First-principles data

Within HSE06, a neutral Ni vacancy (site 2 of 4) in Mg3HfNi8 (Cm) (36-atom cell, from the pure elements) (remark: doubtful: it includes the strain energy of another functional's geometry) is found to have a formation energy of 1.30 eV.

A neutral Cd vacancy (V_Cd) (site 3 of 7) in monoclinic Cd₇SSe₂Te₄ (Cm, no. 8) (28-atom cell) was studied in r²SCAN, where its mean outward shift of the defect site's first shell of neighbours equals -0.201 Å and its largest shift of a host atom equals 0.390 Å.

Within PBEsol, Mn-site In (In_Mn) in L12 MnNi₃ (1 in 8) is found to have a substitution energy of 0.25 eV.

triclinic AlZn₇S₅Te₃ (P1, no. 1) (middle pair) was studied in HSE06 (remark: doubtful: it includes the strain energy of another functional's geometry), where its interaction energy of the pair (negative for attraction) equals -0.139 eV.

rhombohedral CsNaTlBi (R3m, no. 160) was studied in r²SCAN, where its electron effective mass equals 0.29 electron masses.

ZrSi3S8 (P-3m1) was studied in r2SCAN+rVV10, where its volume equals 19.5 Å³ per atom.

A neutral Sc-on-In antisite in ScIn (P4/mmm) (32-atom cell, Sc-rich) was studied in TM (remark: doubtful: it includes the strain energy of another functional's geometry), where its formation energy equals -0.07 eV.

Within PBEsol, a (010)-oriented surface of triclinic Pt₂Cu₁₃ (P1̄, no. 2) (10.7 Å film) is found to have a density of states within about 0.2 eV of the Fermi level of 0.389 states/eV per atom.

ScTiNi2 (P4/mmm) was studied in MACE-MPA-0 (machine-learned potential), where its elastic constant C44 equals 38.90 GPa, its Poisson's ratio (Hill average) equals 0.357, its longitudinal speed of sound in a polycrystal equals 5.302 km/s, its transverse speed of sound in a polycrystal equals 2.501 km/s and its elastic Debye temperature equals 340.6 K.

A neutral Au-on-In antisite (next to 3 Ag, 5 Au and 2 In) in Au3Ag2In3 (C2/m) (24-atom cell) was studied in HSE06, where its density of states within about 0.4 eV of the Fermi level equals 0.276 states/eV per atom.

Within r2SCAN+rVV10, a 2D slab of orthorhombic Cr₂Se₂ClI (Pmm2, no. 25) (1 layer) (remark: doubtful) is found to have an electron affinity of 5.93 eV.

orthorhombic YPt₅AlGa (Fmm2, no. 42) was studied in PET-OMAD-S (machine-learned potential), where its energy of mixing from YPt5Al2 and YPt5Ga2 in the I4/mmm structure equals 1.421 meV/atom.

In experiments on GeS2 (phase not stated), the band gap is 3.4 eV. GeS2 (Pc) was studied in HSE06, where its theoretical widest gap near the Fermi level equals 3.639 eV and its theoretical gap between filled and empty levels equals 3.639 eV.

Within PET-OMAD-S (machine-learned potential), tetragonal LaRhPdP₂ (P4/nmm, no. 129) is found to have a bulk modulus of 142 GPa.

Sn-site Ga (Ga_Sn) in hexagonal Hf₄SnC₂Bi (P6̄m2, no. 187) (1 in 4) was studied in PBEsol, where its density of states within about 0.4 eV of the Fermi level equals 0.385 states/eV per atom.

Within HISS+SOC, the (10-10) surface of Cs2ThI6 (P-3m1) (7.2 Å film) is found to have an electron affinity of 2.09 eV.